The reaction [C4H9S]* + Ru(tmm)(CO)3 → [C4H9S]Ru(tmm)(CO)2* + CO (Ru(tmm)(CO)3 = tricarbonyl(trimethylenemethane)ruthenium) at a full inhibitor layer of butanethiol (bound by BuSH + OH* → C4H9S* + H2O; 5.6 per nm²), less one molecule per cell, on Cu2O(100) with 5.6×10¹⁴ cm⁻² bridging OH (copper native oxide model) (1.43 nm² cell, gas at 10 Pa) was studied in transition-state theory on rev-vdW-DF2//r2SCAN+rVV10 (remark: not checked against measurements; from a constrained structure, not a true saddle; with estimated vibrations), where its log10 of the rate constant from the adsorbed state in s⁻¹ at 250 °C equals -29.5.

Within transition-state theory on optB88-vdW//r2SCAN+rVV10, the reaction [CH2O]* + HfCp(NMe2)3 → NMe2* + [CH2O]Hf(C5H5)(NMe2)2* (HfCp(NMe2)3 = (cyclopentadienyl)tris(dimethylamido)hafnium) at a full inhibitor layer of trimethoxy(propyl)silane (bound by Si(nPr)(OMe)3 → SiC5H13O2* + CH2O* + ½ H2; 2.0 per nm²) on pristine W(110) (1.48 nm² cell, gas at 10 Pa) (remark: not checked against measurements; from a constrained structure, not a true saddle; with estimated vibrations) is found to have a log10 of the rate constant from the adsorbed state in s⁻¹ at 250 °C of -20.1.

The reaction O-H* + MoO2Cl2 → O-MoOCl2(OH)* on amorphous InGaZnO4 surface with an OH density of 6.9 nm⁻² (1.16 nm² cell, gas at 10 Pa) was studied in transition-state theory on HSE06-D3(BJ)//r2SCAN+rVV10 (remark: r2SCAN+rVV10 missed its lab check on sticking probabilities; a lower path may exist; one patch of a glass that a learned potential made; the adsorbed molecule has a nearly broken bond; the slab has a lower form; with estimated vibrations), where its log10 of the rate constant from the adsorbed state in s⁻¹ at 250 °C equals 5.8.

The reaction MoOF4 → MoOF3* + F* on amorphous TiO2 surface with an OH density of 4.1 nm⁻² (1.46 nm² cell, gas at 10 Pa) was studied in transition-state theory on rev-vdW-DF2//r2SCAN+rVV10 (remark: this method missed its lab check on sticking probabilities; a lower path may exist; one patch of a glass that a learned potential made; with estimated vibrations), where its log10 of the rate constant from the adsorbed state in s⁻¹ at 250 °C equals 7.2.

The reaction O-H* + AlMe2(OiPr) → O-AlMe(OiPr)* + CH4 (AlMe2(OiPr) = isopropoxodimethylaluminium) at a full inhibitor layer of (dimethylamino)trimethylsilane (bound by SiMe3(NMe2) + H* → SiC3H9* + C2H7N; 2.8 per nm²) on amorphous SiO2 surface with an OH density of 4.1 nm⁻² (1.45 nm² cell, gas at 10 Pa) was studied in transition-state theory on optB88-vdW//r2SCAN+rVV10 (remark: not checked against measurements; one patch of a glass that a learned potential made; the slab has a lower form; with estimated vibrations), where its log10 of the rate constant from the adsorbed state in s⁻¹ at 250 °C equals 0.5.

Within transition-state theory on rev-vdW-DF2//r2SCAN+rVV10, the reaction N-[C2H6ClSi]* + MoCl5 → N-MoCl4* + [C2H6ClSi]Cl at a full inhibitor layer of dichlorodimethylsilane (bound by SiMe2Cl2 + H* → SiC2H6Cl* + HCl; 2.6 per nm²) on NH2/NH-terminated amorphous Si3N4 (4.3 NH2/nm², 4.3 NH/nm²) (1.16 nm² cell, gas at 10 Pa) (remark: not checked against measurements; from a constrained structure, not a true saddle; its edge-sharing tetrahedra may be unusually reactive; its electronic state is in doubt; one patch of a glass that a learned potential made; the slab has a lower form; with estimated vibrations) is found to have a log10 of the rate constant from the adsorbed state in s⁻¹ at 400 °C of -15.9.

Within transition-state theory on optB88-vdW//r2SCAN+rVV10, the reaction HfCp2Me2 → Hf(C5H5)2Me* + Me* (HfCp2Me2 = bis(cyclopentadienyl)dimethylhafnium) on amorphous HfO2 surface with an OH density of 6.7 nm⁻² (1.19 nm² cell, gas at 10 Pa) (remark: r2SCAN+rVV10 missed its lab check on sticking probabilities; a lower path may exist; one patch of a glass that a learned potential made; with estimated vibrations) is found to have a log10 of the rate constant from the adsorbed state in s⁻¹ at 250 °C of -2.3.

The reaction EtOH → OEt* + H* (by O-H scission; EtOH = ethanol) on amorphous Al2O3 surface with an OH density of 7.2 nm⁻² (1.11 nm² cell, gas at 10 Pa) was studied in transition-state theory on rev-vdW-DF2//r2SCAN+rVV10 (remark: this method missed its lab check on sticking probabilities; one patch of a glass that a learned potential made; the slab has a lower form; with estimated vibrations), where its log10 of the rate constant from the adsorbed state in s⁻¹ at 250 °C equals 8.8.

The reaction Ru(dmpd)2 → Ru(dmpd)* + dmpd* (with further changes of bonds; Ru(dmpd)2 = bis(2,4-dimethylpentadienyl)ruthenium) on bare C54 TiSi2(001) surface (1.57 nm² cell, gas at 10 Pa) was studied in transition-state theory on optB88-vdW//r2SCAN+rVV10 (remark: r2SCAN+rVV10 missed its lab check on sticking probabilities; a higher saddle may lie on the way; crowded by its periodic images; includes a rearrangement of the surface; other bonds change too; the adsorbed molecule has a nearly broken bond; the saddle may be that of another motion; the slab has a lower form; with estimated vibrations), where its log10 of the rate constant from the adsorbed state in s⁻¹ at 250 °C equals -3.2.

Within transition-state theory on rev-vdW-DF2//r2SCAN+rVV10, the reaction RuCp2 → Ru(C5H5)* + C5H5* (RuCp2 = bis(cyclopentadienyl)ruthenium) on NiAl(110) (clean surface) (0.92 nm² cell, gas at 10 Pa) (remark: this method missed its lab check on sticking probabilities; a higher saddle may lie on the way; a lower path may exist; other bonds change too; the saddle covers only part of the step; with estimated vibrations) is found to have a log10 of the rate constant from the adsorbed state in s⁻¹ at 250 °C of -2.0.

The reaction TiCl4 → TiCl3* + Cl* at a full inhibitor layer of aniline (bound by aniline → C6H6N* + ½ H2; 1.9 per nm²), less one molecule per cell, on pristine Ru(0001) (1.57 nm² cell, gas at 10 Pa) was studied in transition-state theory on rev-vdW-DF2//r2SCAN+rVV10 (remark: not checked against measurements; from a constrained structure, not a true saddle; other bonds change too; with estimated vibrations), where its log10 of the rate constant from the adsorbed state in s⁻¹ at 250 °C equals 12.9.

Within transition-state theory on optB88-vdW//r2SCAN+rVV10, the reaction [C5H4N]* + Mo(NtBu)2(NMe2)2 → NMe2* + [C5H4N]Mo(NtBu)2(NMe2)* (Mo(NtBu)2(NMe2)2 = bis(tert-butylimido)bis(dimethylamido)molybdenum) at a full inhibitor layer of pyridine (bound by pyridine → C5H4N* + ½ H2; 4.5 per nm²) on bare TiN(100) (1.78 nm² cell, gas at 10 Pa) (remark: not checked against measurements; from a constrained structure, not a true saddle; with estimated vibrations) is found to have a log10 of the rate constant from the adsorbed state in s⁻¹ at 250 °C of -42.4.

Within transition-state theory on rev-vdW-DF2//r2SCAN+rVV10, the reaction TaCl5 → TaCl4* + Cl* at a full inhibitor layer of aniline (bound by aniline → C6H6N* + ½ H2; 5.4 per nm²), less one molecule per cell, on pristine Cu(111) (1.48 nm² cell, gas at 10 Pa) (remark: not checked against measurements; from a constrained structure, not a true saddle; the top may be a constrained point on the way into the layer; with estimated vibrations) is found to have a log10 of the rate constant from the adsorbed state in s⁻¹ at 400 °C of -4.1.

Within transition-state theory on ωB97M-V//r2SCAN+rVV10, the reaction O-H* + Ru(tmm)(CO)3 → O-Ru(CO)3(tmm·H)* (Ru(tmm)(CO)3 = tricarbonyl(trimethylenemethane)ruthenium) at a full inhibitor layer of (dimethylamino)trimethylsilane (bound by SiMe3(NMe2) + H* → SiC3H9* + C2H7N; 2.5 per nm²) on NH2/OH/NH-terminated amorphous Si2N2O (1.7, 3.4 and 3.4 groups/nm², respectively) (1.18 nm² cell, gas at 10 Pa) (remark: not checked against measurements; from a constrained structure, not a true saddle; its edge-sharing tetrahedra may be unusually reactive; one patch of a glass that a learned potential made; the slab has a lower form; with estimated vibrations) is found to have a log10 of the rate constant from the adsorbed state in s⁻¹ at 250 °C of -23.5.

Within transition-state theory on HSE06-D3(BJ)//r2SCAN+rVV10, the reaction [C5H7O2]* + HfCl4 → Cl* + [C5H7O2]HfCl3* at a full inhibitor layer of acetylacetone (enol) (bound by Hacac + OH* → C5H7O2* + H2O; 3.1 per nm²), less one molecule per cell, on amorphous Ta2O5 surface with an OH density of 4.7 nm⁻² (1.27 nm² cell, gas at 10 Pa) (remark: not checked against measurements; a higher saddle may lie on the way; from a constrained structure, not a true saddle; one patch of a glass that a learned potential made; the slab has a lower form; with estimated vibrations) is found to have a log10 of the rate constant from the adsorbed state in s⁻¹ at 250 °C of -3.5.

The reaction Ru(tmm)(CO)3 → Ru(tmm)(CO)2* + CO* (Ru(tmm)(CO)3 = tricarbonyl(trimethylenemethane)ruthenium) at a full inhibitor layer of acetic acid (bound by AcOH → C2H3O2* + ½ H2; 6.8 per nm²) on pristine Co(0001) (1.47 nm² cell, gas at 10 Pa) was studied in transition-state theory on optB88-vdW//r2SCAN+rVV10 (remark: not checked against measurements; a structure isn't fully relaxed; a surface atom is drawn up, over an unknown barrier; from a constrained structure, not a true saddle; the inhibitors move aside, over an unknown barrier; with estimated vibrations), where its log10 of the rate constant from the adsorbed state in s⁻¹ at 250 °C equals -16.7.